HSE06 at r²SCAN's lattice predicts that phosphorus at the carbon position neighboring vanadium at the silicon position in 4H-SiC (4H structure, net charge 0, C3v-symmetric geometry) has a mean separation of the defect's phosphorus atom from 3 neighbouring silicon atoms of 2.153 angstrom.